| Crystal | Space group | Case | Functional | Magnetic moment per atom [μB/atom] |
|---|---|---|---|---|
| Mn6GeSi | P4/mmm | on the lattice of Ru6GeSi | RPBE | 1.90 |